reduced-density amorphous InGaZnO4 (ρ = 4.75 g cm⁻³), O atom (neighbours Zn at 1.91 Å (which has 3 O), In at 2.07 Å (5 O), In at 2.15 Å (3 O); 2.88 Å from the defect) at an O vacancy holding one H (charge 0; as H on metal; the missing O was bonded to 2 In, 1 Ga and 1 Zn; nearest metals Zn at 2.0 Å, Ga at 2.2 Å, In at 2.6 Å, In at 2.9 Å and Ga at 3.2 Å) by r2SCAN (remark: a learned potential made the glass; this form is never the stable one in HSE06) -> net s spin on the atom (in its PAW sphere) 0.014 electrons, net p spin on the atom (in its PAW sphere) 0.044 electrons